We ran HSE06 on the point defect Ta$_\text{Al}$ in sapphire (aluminum oxide) (total magnetic moment 2 μB for q = 0 and 3 μB for q = -1) (remark: such values missed their lab check) and found that its emission linewidth at 0 K for hole capture by the -1 charge state is 0.71 eV.
We ran DD-r²SCAN on a Si$_\text{Hf}$-V$_\text{O}$ pair in ordered Hf$_{0.5}$Zr$_{0.5}$O$_2$ [Pc] (O site, CN = 2 Hf + 1 Zr, ⟨d⟩ = 2.11 Å, M = 1 μB (q = +1) and 0 μB (q = 0), metastable geometry for q = +1) (remark: it has rearranged away from the named sites; one charge is never the lowest (negative U); such values missed their lab check) and found that its emission linewidth at 0 K for electron capture by the +1 charge state is 0.56 eV.
When a Ga$_\text{Si}$-Ga$_\text{Si}$ pair in diamond cubic silicon [Fd$\bar{3}$m] (total magnetic moment 0 μB for q = 0 and 1 μB for q = -1) is calculated with HISS (remark: such values missed their lab check), the emission linewidth at 0 K for electron capture by the 0 charge state is 0.19 eV and the emission linewidth at 0 K for hole capture by the -1 charge state is 0.15 eV.
When a Nb$_\text{Hf}$-Si$_\text{Hf}$ pair in monoclinic hafnia [P2$_1$/c] (net magnetization 1 μB (q = 0), 2 μB (q = -1), metastable geometry for q = -1) is calculated with DD-r²SCAN (remark: the host also self-traps holes; such values missed their lab check), the emission linewidth at 0 K for hole capture by the -1 charge state is 0.56 eV.
We ran r²SCAN on an arsenic atom occupying a silicon lattice site complexed with a vanadium atom occupying a silicon lattice site in 4H-silicon carbide (Si_h–Si_k site pair, M(q = +2) = 0 μ_B, M(q = +1) = 1 μ_B) (remark: the pair isn't bound at some charges; such values missed their lab check) and found that its emission linewidth at 0 K for electron capture by the +2 charge state is 0.37 eV.